First-principles data

the gas-phase oxidative addition IrH(CO)3 + CH3CH2I → IrH(C2H5)I(CO)3 | ωB97M-V//ωB97X-D3(BJ) (remark: this method missed its lab check on transition metals' reaction enthalpies) | reaction enthalpy at 298 K: -118.9 kJ/mol | Gibbs energy of reaction at 100 °C and 1 bar: -49.4 kJ/mol | Gibbs energy of reaction at 200 °C and 1 bar: -29.8 kJ/mol | Gibbs energy of reaction at 300 °C and 1 bar: -10.2 kJ/mol | Gibbs energy of reaction at 400 °C and 1 bar: 9.4 kJ/mol
the gas-phase silylation CoCl2 + SiH2Cl2 → Co(SiHCl2)Cl + HCl | PW6B95-D3(BJ)//ωB97X-D3(BJ) (remark: not checked against measurements; a ground state's spin is unsure; an atom bridges the metal and another atom in the product) | reaction enthalpy at 298 K: 131.5 kJ/mol
the gas-phase protolysis Ir(acac)(CO)2 + CH3CH(CH3)OH → Ir(CH3CH(CH3)O)(CO)2 + Hacac, Hacac: acetylacetone (enol), acac: acetylacetonate | PW6B95-D3(BJ)//ωB97X-D3(BJ) (remark: the same calculation in ωB97M-V missed its lab check on transition metals' reaction enthalpies) | reaction enthalpy at 298 K: 135.8 kJ/mol
reaction of Al(C$_{2}$H$_{5}$)$_{3}$ with CH$_{3}$SH to form Al(C$_{2}$H$_{5}$)$_{2}$(CH$_{3}$S) and C$_{2}$H$_{6}$ in the gas phase | PBE0-D3(BJ)//ωB97X-D3(BJ) | reaction enthalpy at 298 K: -124.7 kJ/mol
reaction of HfF$_{4}$ with CH$_{3}$SH to form Hf(CH$_{3}$S)F$_{3}$ and HF in the gas phase | ωB97M-V//ωB97X-D3(BJ) (remark: this method missed its lab check on transition metals' reaction enthalpies) | reaction enthalpy at 298 K: 96.7 kJ/mol | Gibbs energy of reaction at 100 °C and 1 bar: 98.7 kJ/mol | Gibbs energy of reaction at 200 °C and 1 bar: 99.6 kJ/mol | Gibbs energy of reaction at 300 °C and 1 bar: 100.4 kJ/mol | Gibbs energy of reaction at 400 °C and 1 bar: 101.2 kJ/mol
reaction of Si(CH$_{3}$)$_{4}$ with PH$_{3}$ to form CH$_{3}$Si(CH$_{3}$)$_{2}$PH$_{2}$ and CH$_{4}$ in the gas phase | r²SCAN-D4//ωB97X-D3(BJ) | reaction enthalpy at 298 K: -25.9 kJ/mol
gas-phase insertion reaction of SiHCl with MoCl$_{5}$ giving Mo(SiHCl$_{2}$)Cl$_{4}$ | r²SCAN-D4//ωB97X-D3(BJ) (remark: the same calculation in ωB97M-V missed its lab check on transition metals' reaction enthalpies; an atom bridges the metal and another atom in the product) | reaction enthalpy at 298 K: -249.1 kJ/mol
exchange reaction NiHCl(g) + SiH$_{4}$(g) → NiH$_{2}$(g) + SiH$_{3}$Cl(g) | PBE0-D3(BJ)//ωB97X-D3(BJ) (remark: not checked against measurements; a ground state's spin is unsure) | reaction enthalpy at 298 K: 63.5 kJ/mol
the gas-phase silylation NbI5 + SiH2Cl2 → Nb(SiHCl2)I4 + HI | r²SCAN-D4//ωB97X-D3(BJ) (remark: not checked against measurements; an atom bridges the metal and another atom in the product) | reaction enthalpy at 298 K: 85.4 kJ/mol
gas-phase abstraction Ti(N(CH3)2)2Cl2 + SiH3 → Ti(N(CH3)2)2Cl + SiH3Cl | PW6B95-D3(BJ)//ωB97X-D3(BJ) (remark: the same calculation in ωB97M-V missed its lab check on transition metals' reaction enthalpies) | reaction enthalpy at 298 K: -24.4 kJ/mol
the gas-phase oxidative addition Rh(EtCp) + H2O → RhH(EtCp)(OH) | PW6B95-D3(BJ)//ωB97X-D3(BJ) (remark: the same calculation in ωB97M-V missed its lab check on transition metals' reaction enthalpies) | reaction enthalpy at 298 K: -104.9 kJ/mol
gas-phase reaction of Ru(cod)(CO)$_{2}$ with SiH$_{2}$Cl$_{2}$ to give RuH(SiHCl$_{2}$)(cod)(CO)$_{2}$, cod: 1,5-cyclooctadiene | ωB97M-V//ωB97X-D3(BJ) (remark: this method missed its lab check on transition metals' reaction enthalpies) | reaction enthalpy at 298 K: -170.9 kJ/mol | Gibbs energy of reaction at 100 °C and 1 bar: -99.7 kJ/mol | Gibbs energy of reaction at 200 °C and 1 bar: -80.1 kJ/mol | Gibbs energy of reaction at 300 °C and 1 bar: -60.6 kJ/mol | Gibbs energy of reaction at 400 °C and 1 bar: -41.1 kJ/mol
the gas-phase protolysis NbHF4 + H2 → NbH2F3 + HF | PBE0-D3(BJ)//ωB97X-D3(BJ) (remark: the same calculation in ωB97M-V missed its lab check on transition metals' reaction enthalpies) | reaction enthalpy at 298 K: 157.1 kJ/mol
reaction of MoI$_{4}$ with H$_{2}$O$_{2}$ to form Mo(OOH)I$_{3}$ and HI in the gas phase | PW6B95-D3(BJ)//ωB97X-D3(BJ) (remark: the same calculation in ωB97M-V missed its lab check on transition metals' reaction enthalpies) | reaction enthalpy at 298 K: 18.4 kJ/mol
gas-phase reaction Ru(acac)2(CO)2 + C6H5OH → Ru(OC6H5)(acac)(CO)2 + Hacac, second reactant: a molecular model of a phenolic hydroxyl; surface modeled: an oxidised carbon mask, or a resist; Hacac: acetylacetone (enol), acac: acetylacetonate | PBE0-D3(BJ)//ωB97X-D3(BJ) (remark: not checked against measurements; the new group bends back onto the metal, which a surface may not allow) | reaction enthalpy at 298 K: 106.8 kJ/mol
exchange reaction RuHCl$_{3}$(g) + BH$_{3}$(g) → RuH$_{2}$Cl$_{2}$(g) + BH$_{2}$Cl(g) | PW6B95-D3(BJ)//ωB97X-D3(BJ) (remark: not checked against measurements; a ground state's spin is unsure) | reaction enthalpy at 298 K: -91.2 kJ/mol
the gas-phase protolysis Nb((CH3)3CN)(N(CH3)2)3 + N2H4 → Nb((CH3)3CN)(N(CH3)2)2(NH2NH) + HN(CH3)2 | r²SCAN-D4//ωB97X-D3(BJ) (remark: the same calculation in ωB97M-V missed its lab check on transition metals' reaction enthalpies) | reaction enthalpy at 298 K: -22.6 kJ/mol
reaction of Ta(NH$_{2}$)I$_{4}$ with NH$_{3}$ to form Ta(NH$_{2}$)$_{2}$I$_{3}$ and HI in the gas phase | PBE0-D3(BJ)//ωB97X-D3(BJ) (remark: the same calculation in ωB97M-V missed its lab check on transition metals' reaction enthalpies) | reaction enthalpy at 298 K: 34.8 kJ/mol
gas-phase oxidative-addition pathway from NiCl$_{2}$ + SiH$_{2}$Cl$_{2}$ to Ni(SiH$_{2}$Cl)Cl$_{3}$ | PW6B95-D3(BJ)//ωB97X-D3(BJ) (remark: the same calculation in ωB97M-V missed its lab check on transition metals' reaction enthalpies; a species has a lower, rearranged form; an atom bridges the metal and another atom in the product; a species is a high-lying quintet, not what would really form) | reaction enthalpy at 298 K: 309.0 kJ/mol
gas-phase ligand exchange CoCl2 + Al(N(CH3)2)3 → Co(N(CH3)2)Cl + Al(N(CH3)2)2Cl | PW6B95-D3(BJ)//ωB97X-D3(BJ) (remark: not checked against measurements) | reaction enthalpy at 298 K: -3.9 kJ/mol
gas-phase protolysis Ru(C2H5)Cp(CO)2 + HBr → RuCpBr(CO)2 + C2H6 | ωB97M-V//ωB97X-D3(BJ) (remark: this method missed its lab check on transition metals' reaction enthalpies) | reaction enthalpy at 298 K: -124.5 kJ/mol | Gibbs energy of reaction at 100 °C and 1 bar: -127.3 kJ/mol | Gibbs energy of reaction at 200 °C and 1 bar: -127.7 kJ/mol | Gibbs energy of reaction at 300 °C and 1 bar: -127.9 kJ/mol | Gibbs energy of reaction at 400 °C and 1 bar: -127.9 kJ/mol
gas-phase reaction Ir(EtCp)(CO)2 + OH → Ir(cyclo[C(CH$_{2}$CH$_{2}$)CHCHCHCH])(CO)$_{2}$ + H$_{2}$O | PW6B95-D3(BJ)//ωB97X-D3(BJ) (remark: the same calculation in ωB97M-V missed its lab check on transition metals' reaction enthalpies) | reaction enthalpy at 298 K: -65.2 kJ/mol
the gas-phase protolysis WOCl4 + CH3SH → WO(CH3S)Cl3 + HCl | PW6B95-D3(BJ)//ωB97X-D3(BJ) (remark: the same calculation in ωB97M-V missed its lab check on transition metals' reaction enthalpies) | reaction enthalpy at 298 K: 7.2 kJ/mol
the gas-phase protolysis Mo(N(CH3)2)4 + (CH3)3CNH2 → Mo((CH3)3CNH)(N(CH3)2)3 + HN(CH3)2 | PW6B95-D3(BJ)//ωB97X-D3(BJ) (remark: the same calculation in ωB97M-V missed its lab check on transition metals' reaction enthalpies) | reaction enthalpy at 298 K: 0.9 kJ/mol
gas-phase protolysis MoCp2Cl2 + HCOOH → Mo(HCOO)CpCl2 + CpH | PW6B95-D3(BJ)//ωB97X-D3(BJ) (remark: the same calculation in ωB97M-V missed its lab check on transition metals' reaction enthalpies) | reaction enthalpy at 298 K: 59.6 kJ/mol
gas-phase ligand exchange via proton transfer NbI₅ + (CH₃)₂NNH₂ → Nb(CH₃N(CH₃)NH)I4 + HI | PBE0-D3(BJ)//ωB97X-D3(BJ) (remark: the same calculation in ωB97M-V missed its lab check on transition metals' reaction enthalpies) | reaction enthalpy at 298 K: -38.2 kJ/mol
gas-phase protolysis MnCp2 + CH3OH → Mn(CH3O)Cp + CpH | ωB97M-V//ωB97X-D3(BJ) (remark: this method missed its lab check on transition metals' reaction enthalpies; a ground state's spin is unsure) | reaction enthalpy at 298 K: 46.7 kJ/mol | Gibbs energy of reaction at 100 °C and 1 bar: 35.6 kJ/mol | Gibbs energy of reaction at 200 °C and 1 bar: 32.9 kJ/mol | Gibbs energy of reaction at 300 °C and 1 bar: 30.4 kJ/mol | Gibbs energy of reaction at 400 °C and 1 bar: 28.0 kJ/mol
gas-phase ligand exchange via proton transfer RhCl(PF₃)₂ + CH₃CH(CH₃)OH → Rh(CH₃CH(CH₃)O)(PF₃)₂ + HCl | ωB97M-V//ωB97X-D3(BJ) (remark: this method missed its lab check on transition metals' reaction enthalpies) | reaction enthalpy at 298 K: 75.8 kJ/mol | Gibbs energy of reaction at 100 °C and 1 bar: 91.6 kJ/mol | Gibbs energy of reaction at 200 °C and 1 bar: 96.3 kJ/mol | Gibbs energy of reaction at 300 °C and 1 bar: 100.9 kJ/mol | Gibbs energy of reaction at 400 °C and 1 bar: 105.4 kJ/mol
the gas-phase protolysis MoH2Cp2 + (CH3)3CNH2 → MoH((CH3)3CNH)Cp2 + H2 | r²SCAN-D4//ωB97X-D3(BJ) (remark: the same calculation in ωB97M-V missed its lab check on transition metals' reaction enthalpies) | reaction enthalpy at 298 K: 63.5 kJ/mol
the gas-phase oxidative addition Cu(acac) + CH3OH → CuH(CH3O)(acac), acac: acetylacetonate | ωB97M-V//ωB97X-D3(BJ) (remark: this method missed its lab check on transition metals' reaction enthalpies; a species has a lower, rearranged form) | reaction enthalpy at 298 K: 111.7 kJ/mol | Gibbs energy of reaction at 100 °C and 1 bar: 174.1 kJ/mol | Gibbs energy of reaction at 200 °C and 1 bar: 191.2 kJ/mol | Gibbs energy of reaction at 300 °C and 1 bar: 208.2 kJ/mol | Gibbs energy of reaction at 400 °C and 1 bar: 225.1 kJ/mol
gas-phase insertion Ru(CH3)Cp(CO)2 + SiF2 → Ru(SiF2CH3)Cp(CO)2 | ωB97M-V//ωB97X-D3(BJ) (remark: this method missed its lab check on transition metals' reaction enthalpies) | reaction enthalpy at 298 K: -285.3 kJ/mol | Gibbs energy of reaction at 100 °C and 1 bar: -217.4 kJ/mol | Gibbs energy of reaction at 200 °C and 1 bar: -198.6 kJ/mol | Gibbs energy of reaction at 300 °C and 1 bar: -179.9 kJ/mol | Gibbs energy of reaction at 400 °C and 1 bar: -161.3 kJ/mol
reaction of RhCl(CO)$_{2}$ with PH$_{3}$ to form Rh(PH$_{2}$)(CO)$_{2}$ and HCl in the gas phase | PBE0-D3(BJ)//ωB97X-D3(BJ) (remark: the same calculation in ωB97M-V missed its lab check on transition metals' reaction enthalpies) | reaction enthalpy at 298 K: 34.8 kJ/mol